Calculated properties

## tetragonal GaGePt₂Sr₂ (space group P4mm)
SevenNet-l3i5 (machine-learned potential) results
remark: doubtful: it relaxed to a cell whose proportions differ from the given one's by over 8%
shear modulus (Hill average): 12.56 GPa
Young's modulus (Hill average): 33.70 GPa
elastic constant C11: 72.50 GPa
elastic constant C12: 32.09 GPa
elastic constant C13: 28.01 GPa
elastic constant C33: 32.43 GPa

## chalcopyrite silver gallium telluride
HLE17 results
calculated smallest direct gap: 0.824 eV
measured: band gap = 1.31 eV (chalcopyrite, 300 K, direct)